K₂SnPbF₆ (Pm, No. 6)
functional: r2SCAN
mean separation ⟨d⟩ between lead and its 4 closest neighbors: 2.228 Å

Cd2SnPbGe2P2As2 (P1)
functional: r2SCAN
mean separation ⟨d⟩ between lead and its 4 closest neighbors: 2.818 Å